{"compound": "GeTe", "space_group": "R3m", "system": "polar rhombohedral structure, in compression along [0001], other stresses relaxed", "method": "r2SCAN meta-GGA", "distance between the Ge-Te neighbours that the load stretches most (at 0% compressive strain) [Å]": 2.817, "distance between the Ge-Te neighbours that the load stretches most (at 0.8% compressive strain) [Å]": 2.820, "distance between the Ge-Te neighbours that the load stretches most (at 2% compressive strain) [Å]": 2.823, "distance between the Ge-Te neighbours that the load stretches most (at 4% compressive strain) [Å]": 2.830, "distance between the Ge-Te neighbours that the load stretches most (at 6% compressive strain) [Å]": 2.839}